Simulation summary

| Crystal | Space group | System | Method | Remark | Conduction-band effective mass [m_0] | observed |
|---|---|---|---|---|---|---|
| marcasite-type OsP2 | Pnnm, #58 | - | PBEsol | - | 0.74 | - |
| AlBNAs | R3m, #160 | - | LDA | doubtful: the gap is so narrow that the bands may be inverted | 0.34 | - |
| K7NaS4 | P-43m | - | LDA | - | 0.34 | - |
| γ-CuBr | - | - | GLLB-SC | - | 0.21 | electron mass 0.21 m_e (zinc blende) |
| NaCl-type CsF | - | - | GLLB-SC | - | 0.45 | - |
| zinc-blende GaAs | - | (111)-plane biaxial strain: -4.5%, cell clamped out of plane | r2SCAN+rVV10 | - | 0.33 | unstrained GaAs (F-43m): electron mass 0.07 m_e (band edge) |
| cristobalite-type BAsO4 | - | at 6 GPa | PBEsol | - | 0.63 | - |
| chromatite (CaCrO4) | - | - | r²SCAN | - | 1.37 | - |